SiH2Cl2 on the 2×1 Si(100) surface, each dimer half NH2- and half H-terminated, with the NH2 ends all on one side of the row, coverage 0.85 per nm², reacted: split into SiNH4Cl (with NH2 from the surface, unbound) and Cl (on Si), 1 Si-Cl bond opened
functional: r²SCAN+rVV10
remark: not checked against measurements; other products may be lower
reactive adsorption energy from the gas (negative if exothermic): -0.74 eV

MoO2Cl2 on the bare (10-10) surface of wurtzite ZnO, coverage 0.75 per nm², reacted: split into MoO2Cl (on O and Zn) and Cl (on Zn), 1 Mo-Cl bond opened
functional: ωB97M-V//r²SCAN+rVV10
remark: not checked against measurements; other products may be lower
reactive adsorption energy from the gas (negative if exothermic): -3.34 eV